Calculated properties

When Sn solute atom in the [001]-tilt Σ5 (310) symmetric grain boundary of bcc W (solute swapped for a W atom 1.2 Å from the plane of the boundary, one per 0.79 nm² of boundary area) is calculated with r²SCAN (remark: this method missed its lab check), the solute segregation energy, referenced to a substitutional site in bulk W (negative values favour segregation) is -0.94 eV.